With r2SCAN meta-GGA, we obtain for monoclinic Ba5Bi5O13 (space group C2) a hydrostatic bulk modulus of 47.9 GPa.

Calculations on cubic Fe3PtO (space group Pm-3m) with r2SCAN meta-GGA yield a hydrostatic bulk modulus of 148 GPa.

With r2SCAN meta-GGA, we obtain for cubic Zr11Os4 (space group Fm-3m) a hydrostatic bulk modulus of 143 GPa.

Calculations on orthorhombic V12IrAl3 (space group Pmmm) with r2SCAN meta-GGA yield a hydrostatic bulk modulus of 177 GPa.

With r2SCAN meta-GGA, we obtain for Sr3RhTiO7 (space group I4mm) a hydrostatic bulk modulus of 152 GPa.

Calculations on monoclinic Ag2SnF6 (space group P2_1/c) with r2SCAN meta-GGA yield a hydrostatic bulk modulus of 17.6 GPa.

Calculations on BiAlGeO5 (space group C2/c) with r2SCAN meta-GGA yield a hydrostatic bulk modulus of 133 GPa.

With r2SCAN meta-GGA, we obtain for chalcopyrite GaAs0.5P0.5 a hydrostatic bulk modulus of 80.0 GPa.